DFT results

CaIrSn (P-62m) by MACE-MPA-0 (machine-learned potential) => formation energy -0.55 eV atom⁻¹
delta-MoN (P63mc), La substituting for Mo (site 1 of 2), 1 in 16 by r2SCAN-L => D(E) averaged from about 0.4 eV below to about 0.4 eV above EF 0.452 states/eV per atom
Al12W (Im-3), Pb atom occupying an Al lattice site, sublattice concentration 1/24 by AM05 (remark: doubtful: it includes the strain energy of another functional's geometry) => ΔE_sub 1.27 eV
A15 Mo3Pt, Au atom occupying a Pt lattice site, sublattice concentration 1/8 by r2SCAN+rVV10 => D(E) averaged from about 0.4 eV below to about 0.4 eV above EF 0.940 states/eV per atom
Bi2SbTe4 (Imma) by HSE => volume per atom 34.9 Å^3/atom
HfSi6TiV8 (C2), neutral vacancy on the Si sublattice (10-fold site), supercell size: 32 atoms by HISS => D(E) averaged from about 0.4 eV below to about 0.4 eV above EF 0.481 states/eV per atom
KNa2BO3 (Pmmn), Sr substituting for Na, 1 in 8 by GGA-PBEsol (remark: doubtful) => total magnetic moment per cell 0.140 μ_B, maximum spin magnetic moment on a single atom 0.004 μ_B
Fe6GaGe (P-6m2) by GGA-PBEsol => D(E) averaged from about 0.4 eV below to about 0.4 eV above EF 0.799 states/eV per atom, spin polarization near the Fermi level -10.99 %, maximum spin magnetic moment on a single atom 2.154 μ_B
La5Sb6Y (010) (C2/m), film thickness 20.4 Å by HSE => work function φ 3.62 eV
Al2Pt3Sc (P63/mmc), neutral vacancy on the Sc sublattice, supercell size: 48 atoms by GGA-PBEsol => D(E) averaged from about 0.4 eV below to about 0.4 eV above EF 0.318 states/eV per atom
SZn2Zr4 (100) (C2/m), film thickness 8.9 Å by DFT-LDA (remark: doubtful: it includes the strain energy of another functional's geometry) => surface energy σ 2.09 J/m^2
Mo2Se6W (Cm) by r2SCAN+D3(BJ) => formation energy -0.71 eV atom⁻¹
Rh3SiY2 (R-3m), neutral Rh on the Si site, supercell size: 24 atoms by HSE => D(E) averaged from about 0.4 eV below to about 0.4 eV above EF 0.439 states/eV per atom
CrTa12 (10-11) (R-3m), film thickness 13.8 Å by HSE => D(E) averaged from about 0.2 eV below to about 0.2 eV above EF 0.589 states/eV per atom
In2PdSc (110) (C2/m), film thickness 11.2 Å by HSE => D(E) averaged from about 0.2 eV below to about 0.2 eV above EF 0.548 states/eV per atom
Fr3TeSe (P3) by r²SCAN => a 9.884 angstrom, cell parameter along the c axis 6.073 angstrom
CsF6LaRb2 (C2/m) by HSEsol => theoretical band-gap energy 7.50 eV
GaAl4P4As (I-4), Si substituting for P, 1 in 16 by PET-OMat-S (machine-learned potential) => ΔE_sub 2.06 eV
Zn8S3Se4Te (Pm), neutral Zn vacancy (site 8 of 8), 32-atom cell by r²SCAN => mean radial shift ⟨Δr⟩ of the defect's first neighbours (negative if inward) -0.107 angstrom, largest displacement magnitude among host-lattice atoms 0.142 angstrom
Hf5MoFe4 (P4/mmm) by GGA-PBEsol => volume per atom 15.5 Å^3/atom
Nb2Si6W (C222) by GGA-PBEsol => D(E) averaged from about 0.4 eV below to about 0.4 eV above EF 0.313 states/eV per atom
In3Sr5 (Fmmm), Zr atom occupying a Sr lattice site (8-fold site), sublattice concentration 1/20 by GGA-PBEsol => D(E) averaged from about 0.4 eV below to about 0.4 eV above EF 1.058 states/eV per atom
Pd2CuIn (P4/mmm) by r2SCAN+SOC => D(E) averaged from about 0.4 eV below to about 0.4 eV above EF 0.238 states/eV per atom
CoFe3Ni4 (R3m), Ga atom occupying a Ni lattice site (site 4 of 4), doped with 25% gallium by r²SCAN => D(E) averaged from about 0.4 eV below to about 0.4 eV above EF 0.818 states/eV per atom, spin polarization near the Fermi level -61.66 %, total magnetic moment per cell 11.99 μ_B, maximum spin magnetic moment on a single atom 2.984 μ_B
InCrO2 (R-3m) by GGA-PBEsol => D(E) averaged from about 0.4 eV below to about 0.4 eV above EF 0.369 states/eV per atom, spin polarization near the Fermi level 72.27 %, maximum spin magnetic moment on a single atom 2.467 μ_B
Sb6S2Se2Te5 (C2/m), sheet, 1 layer by HISS => theoretical band-gap energy 1.16 eV
IrRh2Ti3 (101) (P4/mmm), film thickness 8.4 Å by HISS => work function φ 3.63 eV
AlCa2F8, (100) thin film, around 13 Å in thickness, indices relative to the ordered structure's axes, outermost Ca exchanged for Sr by HSE => D(E) averaged from about 0.2 eV below to about 0.2 eV above EF 0.466 states/eV per atom
zinc gallium oxide (ZnGa2O4) (Imma), Al atom occupying a Zn lattice site, sublattice concentration 1/4 by r²SCAN (remark: doubtful) => ΔE_sub -2.32 eV
Ti5Ni7 (P-3m1), Cu substituting for Ni (12-fold site), 1 in 21 by HSE (remark: doubtful: it includes the strain energy of another functional's geometry) => ΔE_sub 0.61 eV
In3PdPt12 (P4/mmm), Mg atom occupying an In lattice site (site 1 of 2), sublattice concentration 1/6 by r2SCAN+D3(BJ) (remark: doubtful: it includes the strain energy of another functional's geometry) => ΔE_sub -0.76 eV
Se7Sn5 (C2/m) by WC (remark: doubtful: it includes the strain energy of another functional's geometry) => formation energy -0.37 eV atom⁻¹